DFT results

compound, system, method, remark, result
isolated system of one neutral chromium atom and one neutral osmium atom, "most stable electronic state found, E = 0 for the dissociated atoms", scalar-relativistic ωB97M-V, "not checked against measurements; lacks spin-orbit coupling, which matters here", interaction energy (1.6 Å apart) 2.635 eV; interaction energy (1.8 Å apart) 0.121 eV; interaction energy (2 Å apart) -0.811 eV
free-standing (100) slab of antipolar orthorhombic (Pbca) ZrO₂ with 6 cation layers, "1 adsorbed H₂O per face per 27 Å² surface unit cell, indices based on a 10.1 × 5.3 × 5.1 Å unit cell", r2SCAN+rVV10, not checked against measurements, mean bond length of O bound to 2 cations (at the surface) 1.98 Å; mean Bader charge of O bound to 2 cations (at the surface) -1.22 e; mean bond length of O bound to 4 cations (at the surface) 2.21 Å; mean Bader charge of O bound to 4 cations (at the surface) -1.37 e; mean bond length of OH bound to 1 cation (at the surface) 2.06 Å; mean Bader charge of OH bound to 1 cation (at the surface) -0.67 e
a-InGaZnO₄ at a low density of 5.24 g/cm³, "Ga atom (with a share of the trapped electrons; neighbours O at 1.84, 1.87 and 1.99 Å; nearest metal Ga at 2.57 Å; 1.45 Å from the defect) at an O vacancy (charge 0; the missing O was bonded to 2 Ga and 1 Zn; nearest metals Ga at 1.4 Å, Ga at 1.6 Å, Zn at 2.2 Å, Ga at 3.3 Å and In at 3.3 Å)", LAK on r2SCAN geometries, such values missed their lab check; a learned potential made the glass, quadrupole coupling C_Q of ⁷¹Ga 21.6 MHz; field-gradient asymmetry η 0.43
sigma-9 (114)[11̄0] symmetric tilt grain boundary in bcc Mo containing S, area per solute atom of 0.84 nm², r2SCAN, not checked against measurements, free-surface segregation energy from a substitutional site in bulk Mo (negative if bound) (solute left where the cleavage finds it) -4.44 eV
"aniline adsorbed on Si(111), with one CH3 on each top Si atom", "non-dissociative adsorption, θ = 0.87 nm⁻²", rev-vdW-DF2//r2SCAN+rVV10, not checked against measurements, adsorption energy (negative if bound) -0.39 eV
SiO₂(101) surface (α-cristobalite) bearing 4.9 OH/nm² as single silanols, "reaction O-Hf(NEtMe)2(OH)* + H2O → O-Hf(NEtMe)(OH)2* + HNEtMe (co-reactant's ligand exchange; following O-H* + Hf(NEtMe)4 → O-Hf(NEtMe)3* + HNEtMe and then O-Hf(NEtMe)3* + H2O → O-Hf(NEtMe)2(OH)* + HNEtMe; the grafted Hf is bonded to one O and one OH of the surface), 1.63 nm² surface cell", transition-state theory on RPBE//r2SCAN+rVV10, r2SCAN+rVV10 missed its lab check on barriers; a lower path may exist, "log10 of the rate constant of crossing the barrier in s⁻¹ (from the adsorbed state, 300 °C) 6.4; log10 of the rate constant of crossing the barrier in s⁻¹ (from the adsorbed state, 400 °C) 7.2"
HF-induced splitting of SiH(OH)₂-GeH₃ (SiGe model cluster) at its Si–Ge bond under aqueous conditions, "plus 3 explicit H2O, etchant conc. 1 M, proceeding associatively", ωB97M-V/C-PCM//B3LYP-D4, this method missed its lab check; the change with temperature is unreliable; ωB97M-V's barriers for Ge and SiGe are far above those from measured etch rates, "log10 of the Eyring rate per bond in s⁻¹ (80 °C, 1 mol/L of etchant) 1.5"
the aqueous cleavage of the Ge-F bond of Ge(OH)3-F by water, "3 further explicit waters, in pure water, associative path", LC-ωPBE-D3(BJ)/SMD//B3LYP-D4, "this method missed its lab check; in ωB97M-V/SMD it lies below a neighboring minimum, so is no barrier from that side", "Gibbs energy of the second transition state relative to the separated reactants (H transfer, 25 °C) 11.3 kJ/mol"